r2SCAN+rVV10 predicts that BaF₂(111)/Ag₂O₃(010), fit 2 has a work of separation of 0.815 J/m², a d_min (film–substrate) of 2.00 Å and an interface dipole of -0.757 eV.
r2SCAN+rVV10 predicts that Al(111)/CdO(100) (remark: this method failed a lab check: work of separation) has a work of separation of 1.63 J/m².
r2SCAN+rVV10 predicts that HfSe₂(0001)/Al₄C₃(0001), fit 2 has a work of separation of 0.391 J/m², a d_min (film–substrate) of 3.00 Å and an interface dipole of 0.964 eV.
r2SCAN+rVV10 predicts that TiSi₂(010) (Cmcm)/GaF₃(011̄2) (remark: this method failed a lab check: work of separation) has a work of separation of 1.28 J/m².
r2SCAN+rVV10 predicts that Mo(110)/ZnSb₂O₆(100) (remark: this method failed a lab check: work of separation) has a work of separation of 3.99 J/m².
r2SCAN+rVV10 gives InTe(100)/AlN(101̄0) (remark: this method failed a lab check: work of separation) a work of separation of 0.883 J/m².
r2SCAN+rVV10 gives KZnF₃(100)/Bi₂O₂Se(103) a work of separation of 0.949 J/m², a d_min (film–substrate) of 2.02 Å and an interface dipole of 1.03 eV.
r2SCAN+rVV10 predicts that P-3m1 Ti2O(10-10) on Pnma P2O5(100) (remark: this method failed a lab check: work of separation) has a work of separation of 2.64 J/m².
r2SCAN+rVV10 gives K₂Te(110)/LaScO₃(001) a work of separation of 0.683 J/m², a d_min (film–substrate) of 2.78 Å and an interface dipole of -0.457 eV.
r2SCAN+rVV10 gives PbClF(001)/PbZrO₃(001) a work of separation of 0.946 J/m², a d_min (film–substrate) of 2.37 Å and an interface dipole of 1.48 eV.
r2SCAN+rVV10 predicts that Ru(0001)/SrF₂(111) (remark: this method failed a lab check: work of separation) has a work of separation of 0.544 J/m².
r2SCAN+rVV10 gives KN₃(100)/Gd₂O₃(110) a work of separation of 0.632 J/m², a d_min (film–substrate) of 2.51 Å and an interface dipole of -0.0216 eV.
r2SCAN+rVV10 predicts that Li₂ZrF₆(101̄1)/orthorhombic BiVO₄(001) has a work of separation of 0.764 J/m², a d_min (film–substrate) of 2.05 Å and an interface dipole of 0.710 eV.
r2SCAN+rVV10 gives HfS₂(0001)/rhombohedral InSe(0001) a work of separation of 0.239 J/m², a d_min (film–substrate) of 3.49 Å and an interface dipole of 0.0967 eV.
r2SCAN+rVV10 gives Fm-3m MgO(100) on P-4m2 InGaP2(100) [zincblende (110)] a work of separation of 0.424 J/m², a d_min (film–substrate) of 2.31 Å and an interface dipole of -1.13 eV.
r2SCAN+rVV10 gives Fm-3m KBr(100) on F-43m GaN(110) a work of separation of 0.649 J/m², a d_min (film–substrate) of 2.69 Å and an interface dipole of -1.72 eV.
r2SCAN+rVV10 gives CaS(100)/Sr₃Ti₂O₇(001), fit 2 a work of separation of 0.466 J/m², a d_min (film–substrate) of 2.29 Å and an interface dipole of 0.802 eV.
r2SCAN+rVV10 gives SrTiO₃(110)/GeSe(001) a work of separation of 0.563 J/m², a d_min (film–substrate) of 1.84 Å and an interface dipole of -0.0673 eV.
r2SCAN+rVV10 predicts that Co₂Si(101)/AlSb(111)A, fit 3 (remark: this method failed a lab check: work of separation) has a work of separation of 2.54 J/m².
r2SCAN+rVV10 predicts that Sc₂Te₃(001)/tetragonal BaTiO₃(110) has a work of separation of 1.29 J/m², a d_min (film–substrate) of 1.91 Å and an interface dipole of 0.742 eV.
r2SCAN+rVV10 gives Fm-3m K2S(110) on R-3m KPrS2(0001), fit 2 a work of separation of 0.480 J/m², a d_min (film–substrate) of 2.95 Å and an interface dipole of 1.77 eV.
r2SCAN+rVV10 predicts that CaCl₂(010)/hexagonal BN(0001) has a work of separation of 0.165 J/m², a d_min (film–substrate) of 3.38 Å and an interface dipole of 0.249 eV.
r2SCAN+rVV10 predicts that SrHCl(001)/CaS(100) has a work of separation of 0.726 J/m², a d_min (film–substrate) of 2.74 Å and an interface dipole of 0.854 eV.
r2SCAN+rVV10 predicts that ZnO(101̄0)/ZnSiN₂(100) has a work of separation of 3.69 J/m², a d_min (film–substrate) of 1.71 Å and an interface dipole of -0.673 eV.